{"compound": "TiIr₇", "space_group": "Fm3̄m, No. 225", "system": "(001) biaxial strain, ε = -1%", "method": "HSE06", "minimum optical phonon frequency ω_min at the Γ point (imaginary modes negative) [1/cm]": 107.2}
{"compound": "Sr₂CuZnO₄", "space_group": "P4/mmm, No. 123", "system": "(001) biaxial strain, ε = -1%", "method": "PBEsol", "minimum optical phonon frequency ω_min at the Γ point (imaginary modes negative) [1/cm]": 66.80}
{"compound": "Hf₄N", "space_group": "Cmmm, No. 65", "system": "cell parameters taken from Ti₄N", "method": "HISS", "minimum optical phonon frequency ω_min at the Γ point (imaginary modes negative) [1/cm]": -38.08}
{"compound": "ordered In₀.₅Al₀.₅Si", "space_group": "P4/mmm, No. 123", "method": "LDA", "minimum optical phonon frequency ω_min at the Γ point (imaginary modes negative) [1/cm]": 70.30}
{"compound": "LaCuOS", "space_group": "Cmme", "method": "r2SCAN", "minimum optical phonon frequency ω_min at the Γ point (imaginary modes negative) [1/cm]": 51.43}
{"compound": "AuCOBr", "space_group": "Pmmn, No. 59", "method": "HSE06+D3", "minimum optical phonon frequency ω_min at the Γ point (imaginary modes negative) [1/cm]": 13.21}
{"compound": "Al₆P₅As", "space_group": "C222, No. 21", "system": "under uniaxial strain of +2.4% in the [010] direction", "method": "PBEsol", "minimum optical phonon frequency ω_min at the Γ point (imaginary modes negative) [1/cm]": 107.6, "mean phonon thermal conductivity κph at a temperature of 300 K [W/m-K]": 38.90, "κl,avg (300 K, no isotope scattering) [W/m-K]": 38.90}
{"compound": "MgScIrSn", "space_group": "F4̄3m, No. 216", "method": "r2SCAN", "minimum optical phonon frequency ω_min at the Γ point (imaginary modes negative) [1/cm]": 118.0, "mean phonon thermal conductivity κph at a temperature of 300 K [W/m-K]": 4.308, "κl,avg (300 K, no isotope scattering) [W/m-K]": 4.343}
{"compound": "ordered HfPtGe₀.₅Sn₀.₅", "space_group": "R3m, No. 160", "method": "r2SCAN", "minimum optical phonon frequency ω_min at the Γ point (imaginary modes negative) [1/cm]": 75.72, "mean electronic dielectric constant ε∞": 15.23, "long-wavelength refractive index n∞ averaged over polarisation directions": 3.903}
{"compound": "Zr₂Ti₃VO₂", "space_group": "Imm2, No. 44", "system": "under uniaxial strain of -2.4% in the [010] direction", "method": "PET-MAD-S 1.6 (machine-learned potential)", "minimum optical phonon frequency ω_min at the Γ point (imaginary modes negative) [1/cm]": 118.4}
{"compound": "NiCuAl₂", "space_group": "Fm3̄m, No. 225", "method": "EAM (force field)", "minimum optical phonon frequency ω_min at the Γ point (imaginary modes negative) [1/cm]": 152.3}
{"compound": "Cu₂SnO₂", "space_group": "C2/c, No. 15", "system": "cell parameters taken from Cu₂PbO₂", "method": "PET-MAD-S 1.6 (machine-learned potential)", "minimum optical phonon frequency ω_min at the Γ point (imaginary modes negative) [1/cm]": 34.87}